Calculations on an O atom (bonded to 1 In, 1 Ga and 2 Zn; 2.91 Å from the defect) at an O vacancy (charge 0; the missing O was bonded to 1 Ga and 2 Zn; nearest metals Ga at 1.5 Å, Zn at 1.6 Å, Zn at 2.0 Å, Zn at 3.5 Å and Zn at 3.6 Å) in amorphous In-Ga-Zn oxide (In:Ga:Zn = 1:1:2) with LAK on r2SCAN geometries (remark: such values missed their lab check; a learned potential made the glass) yield a quadrupole coupling C_Q of ¹⁷O of 1.86 MHz. With HSE06 on r2SCAN geometries, we obtain for an O atom (bonded to 3 In at 2.07 to 2.11 Å) in amorphous In-Zn oxide (In:Zn = 2:1) (defect-free, quenched sample 2) (remark: such values missed their lab check; a learned potential made the glass) a quadrupole coupling C_Q of ¹⁷O of 2.86 MHz. With HSE06 on r2SCAN geometries, we obtain for an O atom (bonded to 4 Zn at 1.94 to 2.11 Å) in amorphous Ga-Zn-O with Ga:Zn = 1:1 (defect-free, quenched sample 2) (remark: such values missed their lab check; a learned potential made the glass) a quadrupole coupling C_Q of ¹⁷O of -2.86 MHz. Calculations on an O atom (bonded to 2 In and 1 Zn; 3.18 Å from the defect) at an O vacancy holding one H (charge -1; as H on metal; the missing O was bonded to 1 In, 1 Ga and 1 Zn; nearest metals In at 1.8 Å, Zn at 1.9 Å, Ga at 2.1 Å, In at 2.7 Å and In at 3.5 Å) in InGaZnO4 in the amorphous state with LAK on r2SCAN geometries (remark: such values missed their lab check; a learned potential made the glass; it may ionize in a larger cell; metals trap two of the electrons, and in HSE06 such forms are almost never as stable as charge +1) yield a quadrupole coupling C_Q of ¹⁷O of 3.72 MHz. With DFT-r2SCAN, we obtain for an O atom (bonded to 3 In; 3.77 Å from the defect) at interstitial H (charge -1; as a hydroxyl; nearest metals In at 2.4 Å, In at 2.5 Å, In at 2.5 Å, In at 2.6 Å and In at 3.1 Å) in amorphous phase of In-Ga-Zn-O with 10:1:1 cation stoichiometry (remark: such values missed their lab check; a learned potential made the glass; it may ionize in a larger cell; metals trap two of the electrons, and in HSE06 such forms are almost never as stable as charge +1; includes a lasting rearrangement of the glass) a quadrupole coupling C_Q of ¹⁷O of 3.97 MHz and a field-gradient asymmetry η of 0.58. With LAK on r2SCAN geometries, we obtain for an O atom (bonded to 2 In and 1 Zn; to 3 In and 1 Zn without the defect; 2.58 Å from the defect) at an O vacancy (charge 0; the missing O was bonded to 2 In and 1 Ga; nearest metals Ga at 1.5 Å, In at 1.8 Å, In at 2.5 Å, Ga at 3.4 Å and Zn at 3.5 Å) in amorphous phase of In-Ga-Zn-O with 3:1:2 cation stoichiometry (remark: such values missed their lab check; a learned potential made the glass) a quadrupole coupling C_Q of ¹⁷O of 4.42 MHz. With LAK on r2SCAN geometries, we obtain for an O atom (bonded to 3 Ga; 3.56 Å from the defect) at an O vacancy (charge +2; the missing O was bonded to 4 Ga; nearest metals Ga at 1.9 Å, Ga at 2.1 Å, Ga at 2.2 Å, Ga at 2.4 Å and Ga at 3.6 Å) in amorphous Ga-Zn-O with Ga:Zn = 5:1 (remark: such values missed their lab check; a learned potential made the glass) a quadrupole coupling C_Q of ¹⁷O of 5.07 MHz. With DFT-r2SCAN, we obtain for an O atom (bonded to 3 Ga; 2.60 Å from the defect) at an O vacancy holding two H (charge +2; as one H on metal and a hydroxyl; the missing O was bonded to 3 Ga; nearest metals Ga at 2.0 Å, Ga at 2.2 Å, Ga at 2.6 Å, Ga at 3.2 Å and Ga at 3.4 Å) in amorphous In-Ga-O with In:Ga = 1:5 (remark: such values missed their lab check; a learned potential made the glass) a quadrupole coupling C_Q of ¹⁷O of 5.59 MHz and a field-gradient asymmetry η of 0.69.